Computed values

Calculations on tricarbonyl(trimethylenemethane)ruthenium adsorbed on a full inhibitor layer of butanethiol (bound by BuSH + OH* → C4H9S* + H2O; 3.0 per nm²), less one molecule per cell, on hydroxylated m-ZrO$_{2}$($\bar{1}$11) with 4.5 bridging OH/nm² (1.33 nm² supercell) with r2SCAN+rVV10 yield a shortest O–Zr distance between the molecule and the surface (O in the molecule, Zr in the surface) of 2.49 Å, a Ru height of the precursor above the pristine layer's top heavy atom of -0.5 Å and a net Bader charge of the adsorbed molecule of -0.02 e.